Calculated properties

RPBE//rev-vdW-DF2 predicts that the reaction Al(N(CH3)2)2* → Al(N(CH3)2)* + N(CH3)2* on Al/Co-terminated CoAl(110) has a barrier height from the adsorbed reactant to the transition state of 0.51 eV. a collision-limit estimate on PBE0-D3(BJ) predicts that the gas-phase reaction NiI → Ni + I (remark: not checked against measurements; spin-orbit coupling is treated only roughly; a ground state's spin is unsure) has a maximum possible log10 k∞ at 200 °C, k∞ in s⁻¹ of -15.1, a maximum possible log10 k∞ at 300 °C, k∞ in s⁻¹ of -9.9 and a maximum possible log10 k∞ at 400 °C, k∞ in s⁻¹ of -6.3. HSE06-D3(BJ)//r²SCAN+rVV10 predicts that the etch step (*Ge)3GeCl + H2O(g) + H2O(g) → (*Ge)3Ge(OH) + HCl(g) + H2O(g) (H2O replacing Cl, with a second H2O as the proton's relay) on Ge(111), with one Cl on each top Ge atom (1.25 nm² cell) (remark: r2SCAN+rVV10 missed its lab check on barriers; a lower path may exist) has an activation barrier relative to the adsorbed reactants of 0.92 eV, a saddle-point energy relative to the separated-reactant asymptote of 0.48 eV, a ΔE‡_rev (adsorbed products → TS) of 0.53 eV and a max(E_later − E_earlier) over all pairs of states on the reaction pathway, desorption included of 1.06 eV. transition-state theory on r²SCAN+rVV10 gives dichlorobis(cyclopentadienyl)hafnium adsorbed on a full inhibitor layer of (dimethylamino)trimethylsilane (bound by SiMe3(NMe2) + H* → SiC3H9* + C2H7N; 2.8 per nm²), less one molecule per cell, on amorphous SiO2 with 4.1 OH per nm² (1.45 nm² cell, gas at 10 Pa) (remark: not checked against measurements; one patch of a glass that a learned potential made; the slab has a lower form; with estimated vibrations) a log10 of the fractional coverage of physisorbed or chemisorbed intact molecules in equilibrium with the gas at 250 °C, not counting reactions of -6.5. HSE06 ΔSCF on r²SCAN geometries predicts that amorphous indium-gallium oxide (3:1 In:Ga) (pristine, quenched model 3) (remark: such values missed their lab check; a learned potential made the glass) has a change in the mean O 1s − In 3d binding energy difference relative to crystalline In2O3 of -0.09 eV and a shift in the mean binding-energy separation (O 1s minus Ga 2p) with respect to crystalline β-Ga2O3 of -0.36 eV. LC-ωPBE-D3(BJ)/SMD//B3LYP-D4 predicts that the reaction of H2O2 with Si(OH)F2–OSiH3 (model compound for SiO2) in water that cleaves the Si–O linkage but not the reagent's O–O bond (3 additional explicit water molecules, 1 M etchant, associative pathway, not the lowest path found) (remark: this method missed its lab check) has a largest free energy barrier at 25 °C measured from the reactants or any preceding minimum of 75.6 kJ/mol. r²SCAN+rVV10 gives a freestanding (11-20)-oriented film of wurtzite ZnO (P63mc, 10 cation layers thick) (exchange of one O for 2 F on both faces, 1 per face per 29 Å² cell) (remark: not checked against measurements) a CN_eff (cation layer 1 from the surface, two-face average) of 3.4, a CN_eff (cation layer 2 from the surface, two-face average) of 4.0, a CN_eff (cation layer 3 from the surface, two-face average) of 4.0, a CN_eff (cation layer 4 from the surface, two-face average) of 4.0 and a CN_eff (cation layer 5 from the surface, two-face average) of 4.0. r²SCAN + SOC predicts that anti-Th3P4-type La4Sb3 (r²SCAN geometry) (remark: without dispersion, so weakly bound layers or chains may lie too far apart) has a ballistic conductance per unit area across the (001) plane of 0.293 ×10¹⁵ S/m², a ballistic conductance per unit area across the (110) plane of 0.280 ×10¹⁵ S/m² and a ballistic conductance per unit area across the (111) plane of 0.285 ×10¹⁵ S/m².